amorphous SiO2 with 4.1 OH per nm², band of the O-H stretch of hydrogen-bonded OH bonded to Si (the higher in wavenumber of 2 such; one mode per cell) at the reacting site before the step O-H* + SiMe3(NEt2) → O-SiMe2(NEt2)* + CH4, 1.5 nm² cell; r²SCAN+rVV10 (remark: such values missed their lab check in r2SCAN+rVV10; one small patch, and a learned potential made the glass); harmonic vibrational frequency 3604 1/cm; harmonic frequency of the deuterated isotopologue (D replacing H) 2624 1/cm